Simulation summary

compound; symmetry; case; method; remark; solute-vacancy binding energy (positive if they attract) [eV]
ScAl; Pm-3m; W diffusion via vacancies, on the Al sublattice, in a pair with one Al vacancy; optB86b-vdW on r2SCAN geometries; not checked against measurements; -0.15
Ru2Al3; I4/mmm; Ta diffusion via vacancies, starting from an Ta_Ru–V_Ru pair, whose minimum-energy arrangement puts Ta on the Al sublattice; r2SCAN; "not checked against measurements; the host rearranges differently round the pair and the lone vacancy"; 0.28
Mo3Si; Pm-3n; V migration by the vacancy mechanism, on Mo's site, paired with a vacancy of Mo; PBEsol on r2SCAN geometries; not checked against measurements; -0.04
moly disilicide; I4/mmm; Hf diffusion via vacancies, on the Mo sublattice, in a pair with one Mo vacancy; RPBE on r2SCAN geometries; "not checked against measurements; may not be converged with the cell's size"; 0.09
titanium mononitride; Fm-3m; Rh diffusion via vacancies, on the N sublattice, in a pair with one N vacancy; r2SCAN; not checked against measurements; 0.05
platinum dialuminide; Fm-3m; W diffusion via vacancies, on the Al sublattice, in a pair with one Al vacancy; r2SCAN; not checked against measurements; 0.02
titanium diboride; P6/mmm; Ge diffusion via vacancies, on the Ti sublattice, in a pair with one Ti vacancy; RPBE on r2SCAN geometries; "not checked against measurements; may not be converged with the cell's size"; 0.60
hafnium monocarbide; Fm-3m; Sc diffusion via vacancies, on the Hf sublattice, in a pair with one Hf vacancy; RPBE on r2SCAN geometries; not checked against measurements; 0.54
niobium disilicide; P6_222; Cu diffusion via vacancies, on the Nb sublattice, in a pair with one Nb vacancy; RPBE on r2SCAN geometries; not checked against measurements; 0.12
titanium disilicide; Fddd; Sc diffusion via vacancies, substitutional on the Ti site, paired with V_Ti, lattice parameters a < b < c; RPBE on r2SCAN geometries; not checked against measurements; 0.10
molybdenum monophosphide; P-6m2; Be diffusion via vacancies, on the Mo sublattice, in a pair with one Mo vacancy; RPBE on r2SCAN geometries; "not checked against measurements; a structure wasn't relaxed in its final electronic state"; 0.27
MoN; Pnma; Pt migration by the vacancy mechanism, on Mo's site, paired with a vacancy of Mo, axes b < c < a; RPBE on r2SCAN geometries; "not checked against measurements; the perfect host can distort, which makes this less sure; a structure wasn't relaxed in its final electronic state"; 0.76
ditantalum carbide; P-3m1; Hf diffusion via vacancies, on the Ta sublattice, in a pair with one Ta vacancy; r2SCAN; not checked against measurements; 0.15
Nb4N3; I4/mmm; Y diffusion via vacancies, on the Nb sublattice, in a pair with one Nb vacancy; r2SCAN; not checked against measurements; 0.08
rhodium monosilicide; Pnma; Ru diffusion via vacancies, substitutional on the Rh site, paired with a Rh vacancy, b < a < c setting; PBEsol on r2SCAN geometries; not checked against measurements; 0.05
IrAl; Pm-3m; Fe diffusion via vacancies, on the Al sublattice, in a pair with one Al vacancy; PBEsol on r2SCAN geometries; not checked against measurements; -0.06
TaB2; P6/mmm; Mg migration by the vacancy mechanism, on Ta's site, paired with a vacancy of Ta; optB86b-vdW on r2SCAN geometries; "not checked against measurements; a structure wasn't relaxed in its final electronic state"; 0.01
vanadium mononitride; P-6m2; Pd diffusion via vacancies, substituting for V, as a complex with a vacant V site; RPBE on r2SCAN geometries; "not checked against measurements; a structure wasn't relaxed in its final electronic state"; 0.76
OsAl; Pm-3m; Li diffusion via vacancies, on the Os sublattice, in a pair with one Os vacancy; r2SCAN; not checked against measurements; 0.33